Calculations on a substrate-free ZrO2 film with a thickness of 6 cation layers, cut parallel to the (100) plane of the polar Pca21 crystal (polar axis c, 1×2 cell, bare, doped with 1 Ge for Zr per 51 Å² cell, dopants in the second cation layer) with r2SCAN on r2SCAN+rVV10 geometries (remark: not checked against measurements; includes the doped film's leaving its phase) yield a solution energy (rutile GeO2 consumed, monoclinic ZrO2 formed) of -0.208 eV per Ge and a Δ(E_vac,near − E_vac,far) on doping (faces near to and far from the dopants) of -0.05 eV.